Formula & Symmetry & System & Functional & Remark & Result \\
\hline
α-quartz SiO2 & P3221 & S on O's site next to Zr on Si's site, charge +2, atom: S with 1 O at 1.78 Å, 1 Si at 2.15 Å and 1 Zr at 3.02 Å, part of the defect & DFT (r2SCAN) & - & S Bader charge q (ground state) -0.13 e \\
gaseous Ti(GeH3)(NMe2)3⁺ & - & doublet, cation of: tris(dimethylamido)(germyl)titanium & ωB97X-D3(BJ) & - & r(Ti-Ge) 2.577 Å; Ti(center)–N(ligand) distance 1.872 Å; Ge-Ti-N bond angle (min.) 80 °; widest Ge–Ti–N angle 81 °; N–Ti–N valence angle 117 ° \\
second intermediate formed when OH⁻ with N(CH$_3$)$_4$⁺ cleaves the Ge–Si bond of the SiGe cluster model GeH(OH)$_2$–SiH$_3$ in water & - & 3 further explicit waters, etchant at 1 mol/L, its parts already together, associative path; at this point: with the bond broken and a new group on the center & ωB97M-V/SMD//B3LYP-D4 & - & partial charge on the central Ge from IAO population analysis 1.48 e; IAO atomic charge on the departing Si atom -0.29 e \\
periodic (001) heterostructure of alternating BaTiO$_3$ and BaSnO$_3$ perovskite layers & - & 2 and 2 cation planes in turn, stress-free, space group Amm2, pseudocubic axes a ≤ b & DFT (PBEsol) & not checked against measurements; its symmetry isn't settled & unit cell parameter a 4.088 Å; cell parameter along the b axis 4.088 Å; unit cell parameter c 4.020 Å; formula-unit volume 67.18 Å3; average cation–anion–cation bond angle between linked octahedra 175.1 °; greatest deviation of any interaxial angle from 90° 0.2 ° \\
substitutional Al at a Si dangling-bond site with two C and one N back bonds near the nitrided SiO$_2$/4H-SiC(11$\bar{2}$0) interface & - & 4H-SiC side, 0.7 Å from interface no. 2 & hybrid DFT (HSE06) & one site in one model & total spin moment in charge state +1 1 μ_B; minimum bond length at the Al atom (Al–N bond), charge state +1 1.741 Å; intrinsic atomic orbital (IAO) partial charge of Al in charge state +1 1.17 e; largest Hirshfeld atomic magnetic moment, on C, in charge state +1 0.59 μ_B \\
amorphous In-Ga-Zn oxide (In:Ga:Zn = 2:3:1) & - & O atom (bonded to 2 In and 1 Ga; 3.27 Å from the defect) at an O vacancy holding one H (charge +1; as H on metal; the missing O was bonded to 2 In and 2 Ga; nearest metals Ga at 1.9 Å, In at 2.3 Å, Ga at 2.5 Å, In at 2.8 Å and Ga at 3.6 Å) & DFT (r2SCAN) & such values missed their lab check; a learned potential made the glass & ¹⁷O quadrupole coupling constant (C_Q) 5.58 MHz; EFG asymmetry parameter η 0.27 \\
gaseous MoCl4(OMe) & - & name: tetrachloro(methoxo)molybdenum & G0W0@ωB97X-D3(BJ)//ωB97X-D3(BJ) & not checked against measurements & BE of occupied level 1 (levels counted from the highest, degeneracies grouped) 9.2 eV; BE of occupied level 2 (levels counted from the highest, degeneracies grouped) 10.5 eV; BE of occupied level 3 (levels counted from the highest, degeneracies grouped) 10.9 eV; BE of occupied level 4 (levels counted from the highest, degeneracies grouped) 11.2 eV; BE of occupied level 5 (levels counted from the highest, degeneracies grouped) 11.4 eV; BE of occupied level 6 (levels counted from the highest, degeneracies grouped) 11.5 eV \\
bare alpha-Al$_2$O$_3$ (1$\bar{1}$02) & - & C atom (in C3H9Si; bonded to 3 H and Si; one of 3 alike) of reacted SiMe3Cl (split into C3H9Si (on O) and Cl (on Al)), coverage = 0.82/nm2 & r2SCAN ΔSCF on r2SCAN+rVV10 geometries & not checked against measurements; other products may be lower & C 1s binding energy minus that of C bonded to 3 H and one Si in Si(CH3)3Cl gas -0.60 eV; initial-state contribution to the C 1s core-level binding-energy shift relative to C bonded to 3 H and Si in gaseous SiMe3Cl 0.41 eV; final-state component of the C 1s XPS shift relative to C with 3 H and Si neighbors in gaseous chlorotrimethylsilane -1.01 eV \\
Mo at the Cu(111)/TaN(0001) coincidence interface with N-terminated WC-type TaN & - & one impurity atom per 0.66 nm², near-coincidence match of 4:3 surface cells, in-plane rotation 30°, misfit accommodated by straining TaN -0.6% and -0.6% & RPBE & the same calculation in r2SCAN missed its lab check; an idealized interface, with no sites tried inside the TaN; the two sides sheared, so it depends on the coverage; the fracture surfaces are metastable & change in Griffith work of interfacial separation per solute atom (Rice-Wang, negative if embrittling), solute on the TaN fracture surface -0.18 eV \\
gaseous GaCl(OMe) & - & name: chloro(methoxo)gallium & binary-encounter-Bethe (BEB) theory on Hartree-Fock orbitals with an ωB97M-V threshold & this method missed its lab check & σ$_{max}$ (total electron-impact ionization) 10.1 Å² \\
Y-doped polar orthorhombic HfO$_2$ (Pca2₁) with Y on 12.5% of cation sites and charge-compensating vacancies on 3.12% of O sites & - & film orientation (111), biaxial strain 0%, one Hf$_{28}$Y$_4$O$_{62}$ SQS, switching path: uniform, via tetragonal & DFT (PBEsol) & the same calculation in r2SCAN+rVV10 missed its lab check; the tetragonal structure is distorted; real films switch at far lower fields & intrinsic switching field from the maximum slope of the energy path, forward 14.1 MV/cm; backward intrinsic coercive field (maximum-slope estimate from the switching path) 8.3 MV/cm \\
AlSb & F-43m & H on Sb's site, neutral, H relaxed off the site, like an interstitial beside a vacancy & r2SCAN + T-matrix and Boltzmann transport & this method missed its lab check; rough, as it's largely extrapolated to long waves; rough, as an atom is too loosely held to be harmonic & lattice thermal conductivity at 300 K for a defect concentration of 1 × 10²¹ cm⁻³ 3.22 W/mK \\
an O vacancy near the interface of SiO2 on Si3N4 (model 2) & - & 4.2 Å into the amorphous SiO2 from interface 1, at a site bonded to 2 Si & hybrid DFT (HSE06) & one site in one model; one charge is only metastable; this method missed its lab check; includes rebonding & configuration coordinate displacement ΔQ for the +2/0 transition 14.9 amu^½ Å \\
P21/c monoclinic Hf$_{0.5}$Zr$_{0.5}$O$_2$ with cation-site Sc (3.12%) and anion-site H (1.56%) & - & zero pressure, one Zr$_{16}$Hf$_{15}$ScO$_{63}$H SQS & DFT (r2SCAN) & - & ε$_r$^S (static, mean) 18.6; ε$_{min}$^S (static, smallest principal value) 15.5; middle eigenvalue of the static dielectric tensor at fixed strain 19.4; largest eigenvalue of the static dielectric tensor at fixed strain 21.0 \\
CuAu-type InGaAs$_2$ & - & Te$_{As}$-Vac$_{As}$ complex, (001) layers occupied alternately by In and Ga (in practice a mostly random solid solution), charge q = +2 & DFT (r2SCAN) & - & In Bader charge (one atom, 1.3 Å from the defect center) 0.46 e; In Bader charge (one atom, 2.8 Å from the defect center) 0.54 e; As Bader charge (one atom, 3.4 Å from the defect center) -0.65 e; In Bader charge (one atom, 3.5 Å from the defect center) 0.70 e; Ga Bader charge (one atom, 3.5 Å from the defect center) 0.66 e; As Bader charge (one atom, 3.6 Å from the defect center) -0.69 e \\
W$_2$C & P$\bar{3}$1m & O bound to the C vacancy, energetically preferred site on the carbon sublattice, oxygen adjacent to 4 W and 2 C & PBEsol on rescaled r2SCAN geometries & not checked against measurements; includes the vacancy's move to another kind of site & binding energy E$_b$ between the vacancy and the O interstitial (zero-point vibrations omitted, positive if binding is favourable) 0.82 eV; trapping energy of interstitial oxygen at the vacancy (positive if trapping is favourable, including r2SCAN zero-point energy) 0.81 eV \\
gas-phase protolysis Rh(hfac)(CO)2 + HN(CH3)2 → Rh(N(CH3)2)(CO)2 + Hhfac & - & Hhfac: hexafluoroacetylacetone (enol), hfac: hexafluoroacetylacetonate & collision-limit rate theory on ωB97M-V//ωB97X-D3(BJ) & this method missed its lab check on rates; no saddle was found, and the real rate may be far lower & log10 per-collision reaction probability (upper bound, 100 °C, high-pressure limit) -21.0; log10 per-collision reaction probability (upper bound, 200 °C, high-pressure limit) -16.2; log10 per-collision reaction probability (upper bound, 300 °C, high-pressure limit) -13.1; log10 per-collision reaction probability (upper bound, 400 °C, high-pressure limit) -11.0 \\
gaseous SiH2Et2 & - & name: diethylsilane & binary-encounter-Bethe (BEB) theory on G0W0 levels//ωB97X-D3(BJ) & not checked against measurements & total ionization cross section at an incident electron energy of 100 eV 15.7 Å²; total ionization cross section at an incident electron energy of 200 eV 12.1 Å²; total ionization cross section at an incident electron energy of 500 eV 6.91 Å²; total ionization cross section at an incident electron energy of 1000 eV 4.14 Å² \\
Si(OEt)4 adsorbed on Si(111), with one Cl on each top Si atom & - & intact molecule, surface coverage 0.87 nm^-2 & r2SCAN+rVV10 & not checked against measurements & adsorption energy (negative if bound) -0.62 eV \\
ZrSiO4 & I41/amd & P on Si's site next to P on Si's site, charge +1, spin 1/2, about Cs symmetry, nucleus: Si with 4 O at 1.61 to 1.63 Å, 3.65 Å from the atom with the most spin, mean of 2 alike & r2SCAN on HSE06 geometries & this charge is never the stable one; the isotropic part lacks core polarization & Si-29 contact hyperfine constant -0.79 MHz; ²⁹Si dipolar hyperfine coupling T (A∥ = a$_{iso}$ + 2T) -0.58 MHz \\
hydroxylated monoclinic HfO2(-111), with 2.3 terminal OH and 2.3 bridging OH per nm² & - & reaction O-H* + BCl3 → O-BCl2* + HCl (first ligand exchange), 1.31 nm² cell & RPBE//r2SCAN+rVV10 & r2SCAN+rVV10 missed its lab check on barriers; a higher saddle may lie on the way; other bonds change too; the path ends above the lowest product, and the step's own rise may be far lower; the saddle may be that of another motion & overall barrier height including desorption, max(E$_j$ − E$_i$) over all states i and later states j 0.54 eV \\
MgAl$_2$O$_4$ spinel & - & Hf$_{Mg}$ & DD-RSH-CAM & - & lowest value of q among the stable charge states -2 e \\
zircon-type HfSiO$_4$ & - & La$_{Hf}$-La$_{Hf}$ complex, charge 0, spin 1, about C1 symmetry, nucleus: O with 1 Si at 1.61 Å and 2 La at 2.35 to 2.39 Å, 5.57 Å from the atom with the most spin & r2SCAN on HSE06 geometries & the defect's images may have set the spin's place; in a test radical the isotropic part was over 25% off the all-electron value & isotropic part of the ¹⁷O hyperfine tensor -15.1 MHz; electron–nuclear dipolar coupling constant T for ¹⁷O (A∥ = A$_{iso}$ + 2T) -20.8 MHz \\
clean hexagonal La$_2$O$_3$(0001) slab & - & ordered monolayer of the carboxylic acid C11H5F17O2 (R-COOH → RCOO* + H*, R = 1H,1H,2H,2H-perfluorodecyl, H* on a surface anion), 2-molecule cell, 2.99 molecules/nm² & rev-vdW-DF2 & this kind of calculation missed its lab check; such tilts were far too large; includes a rearrangement of the surface & avg. tail tilt vs. surface normal 42.5 ° \\